Within transition-state theory on rev-vdW-DF2//r2SCAN+rVV10, the reaction O-H* + Ru(EtCp)2 → O-Ru(EtCp)* + EtCpH (Ru(EtCp)2 = bis(ethylcyclopentadienyl)ruthenium) at a full inhibitor layer of phenol (bound by phenol + OH* → C6H5O* + H2O; 4.1 per nm²), less one molecule per cell, on non-crystalline SiO2 with 4.1 surface OH groups per square nanometer (cell footprint 1.45 nm², gas pressure set to 10 Pa) (remark: not checked against measurements; from a constrained structure, not a true saddle; one patch of a glass that a learned potential made; the slab has a lower form; with estimated vibrations) is found to have a log10 of the rate constant of the reaction from the adsorbed state in s⁻¹ (250 °C) of -47.2. The reaction [C2H5O]* + Ru(EtCp)(dmpd) → dmpd* + [C2H5O]Ru(EtCp) (Ru(EtCp)(dmpd) = (2,4-dimethylpentadienyl)(ethylcyclopentadienyl)ruthenium) at a full inhibitor layer of ethanol (bound by EtOH → C2H5O* + ½ H2; 5.7 per nm²) on Ru (0001), bare (cell footprint 1.57 nm², gas pressure set to 10 Pa) was studied in transition-state theory on optB88-vdW//r2SCAN+rVV10 (remark: not checked against measurements; a higher saddle may lie on the way; an inhibitor lifts off the surface, over an unknown barrier; from a constrained structure, not a true saddle; with estimated vibrations), where its log10 of the rate constant of the reaction from the adsorbed state in s⁻¹ (250 °C) equals -10.8. Within transition-state theory on rev-vdW-DF2//r2SCAN+rVV10, the reaction Ru(EtCp)2 → C14H17Ru* + H* (by C-H scission; Ru(EtCp)2 = bis(ethylcyclopentadienyl)ruthenium) at a full inhibitor layer of 1,2-ethanedithiol (bound by ethanedithiol → C2H5S2* + ½ H2; 6.1 per nm²) on Cu (111), bare (cell footprint 1.48 nm², gas pressure set to 10 Pa) (remark: not checked against measurements; a surface atom is drawn up, over an unknown barrier; from a constrained structure, not a true saddle; with estimated vibrations) is found to have a log10 of the rate constant of the reaction from the adsorbed state in s⁻¹ (250 °C) of -11.3. Within transition-state theory on rev-vdW-DF2//r2SCAN+rVV10, the reaction acetone → acetone* (bound by its C and its O) on non-crystalline HfO2 with 6.7 surface OH groups per square nanometer (cell footprint 1.19 nm², gas pressure set to 10 Pa) (remark: this method missed its lab check on sticking probabilities; one patch of a glass that a learned potential made; with estimated vibrations) is found to have a log10 of the rate constant of the reaction from the adsorbed state in s⁻¹ (250 °C) of 6.5. The reaction RuCp2 → C10H9Ru* + H* (by C-H scission, with the H going to the surface's O; RuCp2 = bis(cyclopentadienyl)ruthenium) on W(110), with half a layer of O in threefold hollows (2×1) (1.13 nm² cell, gas at 10 Pa) was studied in transition-state theory on optB88-vdW//r2SCAN+rVV10 (remark: r2SCAN+rVV10 missed its lab check on sticking probabilities; with estimated vibrations), where its log10 of the rate constant of the reaction from the adsorbed state in s⁻¹ (250 °C) equals 7.2. Within transition-state theory on ωB97M-V//r2SCAN+rVV10, the reaction N-[C6H12BO2]* + HfCl4 → N-HfCl3* + [C6H12BO2]Cl at a full inhibitor layer of pinacolborane (bound by HBpin + H* → BC6H12O2* + H2; 1.7 per nm²), less one molecule per cell, on a-Si3N4 with an areal density of 4.3 per nm² for NH2 and 4.3 per nm² for NH (cell footprint 1.16 nm², gas pressure set to 10 Pa) (remark: not checked against measurements; its edge-sharing tetrahedra may be unusually reactive; one patch of a glass that a learned potential made; the slab has a lower form; with estimated vibrations) is found to have a log10 of the rate constant of the reaction from the adsorbed state in s⁻¹ (250 °C) of -9.0. The reaction Hf(NMe2)4 → Hf(NMe2)3* + NMe2* (Hf(NMe2)4 = tetrakis(dimethylamido)hafnium) at a full inhibitor layer of acetic acid (bound by AcOH → C2H3O2* + ½ H2; 7.2 per nm²) on Pt (111), bare (cell footprint 1.67 nm², gas pressure set to 10 Pa) was studied in transition-state theory on rev-vdW-DF2//r2SCAN+rVV10 (remark: not checked against measurements; a surface atom is drawn up, over an unknown barrier; from a constrained structure, not a true saddle; the inhibitors move aside, over an unknown barrier; with estimated vibrations), where its log10 of the rate constant of the reaction from the adsorbed state in s⁻¹ (250 °C) equals -15.8. Within transition-state theory on HSE06-D3(BJ)//r2SCAN+rVV10, the reaction SiMe2(NMe2)2 → SiMe2(NMe2)* + NMe2* (with one of the surface's OH pulled off it and onto the Si in the product's settled form, so that the unit has no bond to the surface; SiMe2(NMe2)2 = bis(dimethylamino)dimethylsilane) on non-crystalline Al2O3 with 7.2 surface OH groups per square nanometer (cell footprint 1.11 nm², gas pressure set to 10 Pa) (remark: r2SCAN+rVV10 missed its lab check on sticking probabilities; one patch of a glass that a learned potential made; other bonds change too; the saddle covers only part of the step; the slab has a lower form; with estimated vibrations) is found to have a log10 of the rate constant of the reaction from the adsorbed state in s⁻¹ (250 °C) of -4.6. Within transition-state theory on rev-vdW-DF2//r2SCAN+rVV10, the reaction Ru(C5H5)Et(CO)* + H2 → RuHEt(CO)* + CpH on AlN(0001), with NH2 on three in four of the top Al atoms and NH3 on the rest, carrying the product of RuCpEt(CO)2 → Ru(C5H5)Et(CO)* + CO (cell footprint 1.00 nm², gas pressure set to 10 Pa) (remark: not checked against measurements; the polar slab has an unscreened field; the precursor's own reaction is doubtful; with estimated vibrations) is found to have a log10 of the rate constant of the reaction from the adsorbed state in s⁻¹ (250 °C) of 1.6. The reaction [C3H4F3S]* + Ru(tmm)(CO)3 → [C3H4F3S]Ru(tmm)(CO)2* + CO (Ru(tmm)(CO)3 = tricarbonyl(trimethylenemethane)ruthenium) at a full inhibitor layer of CF3C2H4SH (bound by CF3C2H4SH → C3H4SF3* + ½ H2; 5.6 per nm²), less one molecule per cell, on clean TiN(100) (cell footprint 1.78 nm², gas pressure set to 10 Pa) was studied in transition-state theory on rev-vdW-DF2//r2SCAN+rVV10 (remark: not checked against measurements; from a constrained structure, not a true saddle; its electronic state is in doubt; with estimated vibrations), where its log10 of the rate constant of the reaction from the adsorbed state in s⁻¹ (250 °C) equals -34.2.